| formula | symmetry | system | functional | remark | result |
|---|---|---|---|---|---|
| BiVO4(010) [C2/c]/Ge2Sb2Te5(0001) [P-3m1] heterojunction | - | - | r2SCAN+rVV10 with HSE06 band edges | this method missed its lab check | conduction band offset Ec(BiVO4) − Ec(Ge2Sb2Te5) -0.08 eV |
| tetragonal PdTiO4 | I41md | titanium-site aluminum, equilibrated with the crystal's decomposition phases | r2SCAN with HSE06 band edges | further charges may be stable | formation energy in the 0 charge state with the Fermi level at the valence band maximum 1.41 eV; formation energy in the -1 charge state with the Fermi level at the valence band maximum 1.52 eV |
| tetragonal Fe5NiRh2 | I4/mmm | - | r2SCAN with spin–orbit coupling | - | MAE density -0.88 MJ/m³; MCA energy -0.092 meV per magnetic atom |
| rhombohedral Al3O3N | R-3m | oxygen-site fluorine, under the most favorable growth conditions for the defect | r2SCAN with HSE06 band edges | further charges may be stable | formation energy (EF = Eg/2) 0.68 eV |
| tetragonal Sc3Co2Pt | P4/mmm | - | r2SCAN with spin–orbit coupling | - | Co orbital moment for magnetization along [110] 0.046 Bohr magnetons; Pt orbital moment for magnetization along [110] 0.020 Bohr magnetons |
| tetragonal Nd2Ti2O5S2 | I4/mmm | sulfur-site fluorine, under the most favorable growth conditions for the defect | r2SCAN with HSE06 band edges | further charges may be stable | formation energy (EF = Eg/2) -0.42 eV |
| orthorhombic NaFe3O5 | Pnnm | - | r2SCAN with spin–orbit coupling | - | MAE density 0.40 MJ/m³; MCA energy 0.080 meV per magnetic atom |
| trigonal Ca2CuZn6 | P-3m1 | - | r2SCAN meta-GGA | - | universal elastic anisotropy index 9.6 |